Computed values

W₅Se₂ [I4/mmm, no. 139] was studied in HSE06+D3(BJ), where its density of states within about 0.2 eV of the Fermi level equals 0.348 states/eV per atom, its shear modulus (Hill average) equals 49.20 GPa, its Young's modulus (Hill average) equals 133.9 GPa, its elastic constant C11 equals 405.0 GPa, its elastic constant C12 equals 102.5 GPa and its elastic constant C13 equals 87.56 GPa.
Within BEEF-vdW, Co₅PtCu [I4mm, no. 107] is found to have a density of states within about 0.2 eV of the Fermi level of 0.992 states/eV per atom, a spin polarisation near the Fermi level of -69.35 % and a largest spin moment on one atom of 1.687 μB.
Fe₅Pb [P3̄m1, no. 164] (NM calculation) was studied in r2SCAN, where its density of states within about 0.2 eV of the Fermi level equals 1.733 states/eV per atom and its energy relative to the ferromagnetic start equals 1068 meV per Fe atom.
Ca₂Ni₄AgSb₃ [P4̄m2, no. 115] was studied in vdW-DF3-opt1, where its density of states within about 0.2 eV of the Fermi level equals 0.535 states/eV per atom.
Within MS2, CrRuGa [P3m1, no. 156] is found to have a density of states within about 0.2 eV of the Fermi level of 0.624 states/eV per atom, a spin polarisation near the Fermi level of -11.12 % and a largest spin moment on one atom of 2.910 μB.
Within LDA, Mg3Y3Au2Cu [P-62m] (+2.4% biaxial strain in the (11-20) plane) is found to have a density of states within about 0.2 eV of the Fermi level of 0.815 states/eV per atom.
Within rev-vdW-DF2, HgGaSSe [P63mc] (on the lattice of InGaSSe) is found to have a density of states within about 0.2 eV of the Fermi level of 0.620 states/eV per atom.
Nb₂MnIn [P4/mmm, no. 123] was studied in LDA, where its density of states within about 0.2 eV of the Fermi level equals 0.768 states/eV per atom and its mean Fermi velocity equals 3.331 10⁵ m/s.
Pt₃Au₇ [Amm2, no. 38] was studied in PBEsol, where its density of states within about 0.2 eV of the Fermi level equals 0.509 states/eV per atom.
Within PBEsol, Ru₃AgCo₃ [R3m, no. 160] is found to have a density of states within about 0.2 eV of the Fermi level of 1.267 states/eV per atom, a spin polarisation near the Fermi level of -16.99 % and a largest spin moment on one atom of 1.505 μB.
PdAuAg₂Sn₆ [P2, no. 3] ([100] axis strained uniaxially by -0.8%) was studied in r2SCAN, where its density of states within about 0.2 eV of the Fermi level equals 0.373 states/eV per atom, its energy relative to the unstrained cell equals 0.233 meV/atom and its uniaxial stress, positive in tension equals -0.300 GPa.
Within r2SCAN, TiRuPtAl [I-4m2] is found to have a density of states within about 0.2 eV of the Fermi level of 0.252 states/eV per atom and a mean Fermi velocity of 6.573 10⁵ m/s.
Cu₂SnTe₃ [Imm2, no. 44] (under 1 GPa pressure) was studied in r2SCAN+D3(BJ), where its density of states within about 0.2 eV of the Fermi level equals 0.080 states/eV per atom.
6R-TaSe2 [R3m] (+0.5% biaxial strain in the (0001) plane) was studied in HSE06+D3(BJ), where its density of states within about 0.2 eV of the Fermi level equals 0.486 states/eV per atom.
Within PBEsol, SnZn₄Se₅ [I4/mmm, no. 139] is found to have a density of states within about 0.2 eV of the Fermi level of 0.206 states/eV per atom.
Within r2SCAN, AgAl₅ [P3̄m1, no. 164] is found to have a density of states within about 0.2 eV of the Fermi level of 0.360 states/eV per atom.